Simulation summary

* bare Mo(110), Mo atom (bonded to 4 N, and to 2 Mo of the surface) of intact adsorbed Mo(NtBu)2(NMe2)2, coverage 0.65 per nm²: r2SCAN+rVV10 (remark: at best metastable, as a reacted form is lower) shortest bond length Mo-N 2.07 Å, longest bond length Mo-N 2.19 Å, bond length Mo-Mo (to the surface) 2.65 Å, height above the adsorbate-free surface's top heavy atom 2.2 Å